Computed values

m-hafnium oxide, (N_O–Hᵢ) defect complex, charge +1, spin 1/2, on the O site with 3 Hf at a mean 2.08 Å, about C1 symmetry, nucleus: Hf with 6 O at 2.05 to 2.24 Å and 1 N at 2.17 Å, 2.17 Å from the atom with the most spin by PBEsol on HSE06 geometries (remark: this charge is never the stable one; the isotropic part lacks core polarization) → isotropic ¹⁷⁷Hf hyperfine coupling a -14.8 MHz, axial ¹⁷⁷Hf hyperfine coupling b (A∥ = a + 2b) 0.49 MHz